With PBEsol+DMFT, we obtain for LiCo2SbSe4 (space group I-42m) (-0.5% biaxial strain in the (001) plane) a largest screened d-shell local moment in the paramagnetic phase of 1.226 μ_B, a maximum instantaneous local moment of a d shell of 1.771 μ_B and a quasiparticle mass enhancement of 2.876.